Calculated properties

r2SCAN predicts that an O vacancy with added N near the interface of amorphous Al2O3 on bixbyite In2O3(001) (0.0 Å into the bixbyite In2O3 from interface 1) (remark: one site in one model; the same calculation in HSE06 missed its lab check) has an ε(0/-1) relative to the valence band maximum of bixbyite In₂O₃ of 1.23 eV.